* V₂CuGa intermetallic (P2₁/m), (010) surface plane, 4.7 Å film: DFT-PBEsol electronic density of states near the Fermi level (within about 0.2 eV) 0.766 states/eV per atom
* P1 S1 U1 (P4/nmm), (100) surface plane, 3.7 Å film: LDA+SOC electronic density of states near the Fermi level (within about 0.2 eV) 1.912 states/eV per atom, largest on-site spin moment 1.965 Bohr magnetons, highest atom-resolved orbital moment m_L in absolute value 2.379 Bohr magnetons
* MgNbZn2 (P4/mmm): DFT-HSE06 electronic density of states near the Fermi level (within about 0.2 eV) 0.210 states/eV per atom, mean magnitude of the group velocity on the Fermi surface 7.979 10⁵ m/s
* ScAs, (001) film, about 14 Å thick: r2SCAN+SOC electronic density of states near the Fermi level (within about 0.2 eV) 0.095 states/eV per atom
* Fe3SnGe, (10-11) film, about 8 Å thick (on the ordered crystal's own axes), with Ru for the outermost Fe: DFT-r2SCAN electronic density of states near the Fermi level (within about 0.2 eV) 0.531 states/eV per atom, spin polarisation of the electronic states near the Fermi level -9.84 %, largest on-site spin moment 2.510 Bohr magnetons
* MnAg₃Se₄ (manganese silver selenide) (I4̄2m), (100) surface plane, 5.8 Å film: DFT-PBEsol electronic density of states near the Fermi level (within about 0.2 eV) 0.350 states/eV per atom, spin polarisation of the electronic states near the Fermi level 98.90 %, largest on-site spin moment 2.337 Bohr magnetons
* V₃W₃Cr₂ intermetallic (Immm), (010) surface plane, 10.7 Å film: DFT-r2SCAN electronic density of states near the Fermi level (within about 0.2 eV) 0.759 states/eV per atom
* Y₂ZnAl intermetallic (Fm3̄m), (110) surface plane, 5.0 Å film: DFT-HSE06 electronic density of states near the Fermi level (within about 0.2 eV) 0.710 states/eV per atom